Calculated properties

| Compound | Space group | System | Method | Remark | Bulk modulus [GPa] |
|---|---|---|---|---|---|
| Ir₅Ta | C2/m | lattice parameters set to TaPt₅ values | GGA-PBEsol | - | 276 |
| Sn₂Ta | Fddd | - | PET-OMAD-S (machine-learned potential) | - | 108 |
| BSiTi₃ | Cmcm | lattice parameters set to Ti₃SiC values | GGA-PBEsol | - | 187 |
| Cd₂HgSe₃ | P3m1 | lattice parameters set to Cd₂HgS₃ values | Stillinger-Weber (force field) | - | 72 |
| F₃PdTl | Pm-3m | - | BLYP | - | 64 |
| CuPd₂Sn | P4/mmm | - | optB88-vdW | - | 140 |
| TiW6Al | R-3m | - | HSE06 | - | 267 |
| K₂P₂Rb₂Zn | R-3m | - | PET-OMat-S (machine-learned potential) | - | 15 |
| IrKS₂ | R-3m | - | HSE06 | - | 78 |
| AuFe₂Y₃ | P4/mmm | - | GGA-PBEsol | doubtful: the cell's symmetry or starting geometry may have kept it from a lower structure | 59 |
| IrMo₂NiSi₂ | F-43m | - | PET-OMat-S (machine-learned potential) | - | 193 |
| CoFeRhV | Pmmm | - | PET-OMat-S (machine-learned potential) | - | 157 |